{"formula": "BeSe (beryllium selenide)", "sg": "P63/mmc", "xc": "GGA-PBEsol", "atomic volume [Å³/atom]": 14.5}
{"formula": "MnGe3S2Se2", "sg": "Imm2", "xc": "GGA-PBE", "highest spin magnetic moment among all atomic sites [μB]": 4.215}